Task: estimate the r2SCAN result for a Pd-for-Ga substitution (Pd_Ga) in α-gallium oxide.
Answer: closest palladium–oxygen distance, charge state +1 2.00 angstrom, Pd displacement from the ideal lattice site, charge state +1 0.16 angstrom, closest palladium–oxygen distance, charge state 0 2.02 angstrom, Pd displacement from the ideal lattice site, charge state 0 0.09 angstrom, closest palladium–oxygen distance, charge state -1 2.12 angstrom and Pd displacement from the ideal lattice site, charge state -1 0.01 angstrom

Task: estimate the DD-RSH-CAM result for Pd on Sn's site in rutile SnO2 (P42/mnm).
Answer: closest palladium–oxygen distance, charge state -1 2.03 angstrom, Pd displacement from the ideal lattice site, charge state -1 0.00 angstrom, closest palladium–oxygen distance, charge state -2 2.18 angstrom and Pd displacement from the ideal lattice site, charge state -2 0.00 angstrom

Q: What does r2SCAN give for a Pd interstitial defect (Pdᵢ) in rutile (titanium dioxide)?
A: The closest palladium–oxygen distance, charge state +4 is 1.94 angstrom, the closest palladium–oxygen distance, charge state +3 is 1.93 angstrom, the closest palladium–oxygen distance, charge state +2 is 1.95 angstrom and the closest palladium–oxygen distance, charge state 0 is 2.10 angstrom.

Q: What does r2SCAN give for a Pd interstitial defect (Pdᵢ) in wurtzite zinc oxide (P6₃mc) (remark: this charge state isn't settled)?
A: The closest palladium–oxygen distance, charge state +2 is 2.11 angstrom.

Q: What does r2SCAN give for a Pd-for-Hf substitution (Pd_Hf) in hafnium oxide (Pca2₁)?
A: The closest palladium–oxygen distance, charge state +2 is 1.94 angstrom, the Pd displacement from the ideal lattice site, charge state +2 is 0.50 angstrom, the closest palladium–oxygen distance, charge state +1 is 1.98 angstrom, the Pd displacement from the ideal lattice site, charge state +1 is 0.34 angstrom, the closest palladium–oxygen distance, charge state -1 is 2.04 angstrom and the Pd displacement from the ideal lattice site, charge state -1 is 0.27 angstrom.

Q: What does r2SCAN give for a Pd-for-Mg substitution (Pd_Mg) in magnesium oxide (Fm3̄m)?
A: The closest palladium–oxygen distance, charge state +2 is 2.03 angstrom, the Pd displacement from the ideal lattice site, charge state +2 is 0.01 angstrom, the closest palladium–oxygen distance, charge state -1 is 2.24 angstrom and the Pd displacement from the ideal lattice site, charge state -1 is 0.00 angstrom.

Q: What does r2SCAN give for a Pd-for-Si substitution (Pd_Si) in alpha-quartz silica (P3₂21)?
A: The closest palladium–oxygen distance, charge state +2 is 1.84 angstrom, the Pd displacement from the ideal lattice site, charge state +2 is 0.13 angstrom, the closest palladium–oxygen distance, charge state 0 is 1.89 angstrom, the Pd displacement from the ideal lattice site, charge state 0 is 0.25 angstrom, the closest palladium–oxygen distance, charge state -1 is 1.94 angstrom and the Pd displacement from the ideal lattice site, charge state -1 is 0.58 angstrom.

Task: estimate the DD-RSH-CAM result for interstitial Pd in ZrO2 (Pca21).
Answer: closest palladium–oxygen distance, charge state +4 1.93 angstrom, closest palladium–oxygen distance, charge state +3 1.93 angstrom, closest palladium–oxygen distance, charge state +2 1.94 angstrom, closest palladium–oxygen distance, charge state +1 2.05 angstrom and closest palladium–oxygen distance, charge state 0 2.15 angstrom